- single layer of SnS-type SnTe, at -2% strain along the armchair axis with the other axis held, uniform polarization reversal at fixed lattice: r2SCAN meta-GGA (remark: not checked against measurements) switching barrier 9.66 meV per 4-atom cell
- single layer of SnS-type SnSe, ε_xx = ε_yy = -2%, uniform P → −P switching in a fixed cell: r2SCAN meta-GGA (remark: not checked against measurements) switching barrier 77.76 meV per 4-atom cell
- single layer of SnS-type GeSe, at +2% strain along the armchair axis with the other axis held, uniform polarization reversal at fixed lattice: DFT-LDA (remark: not checked against measurements) switching barrier 44.40 meV per 4-atom cell
- single layer of SnS-type GeS, at +4% strain along the zigzag axis with the other axis held, uniform polarization reversal at fixed lattice: HSE06 on r2SCAN+rVV10 geometries (remark: not checked against measurements; not at this method's own saddle) switching barrier 514.06 meV per 4-atom cell
- SnS-type phase of monolayer SnS, ε_xx = ε_yy = -2%, uniform P → −P switching in a fixed cell: r2SCAN meta-GGA (remark: not checked against measurements) switching barrier 123.29 meV per 4-atom cell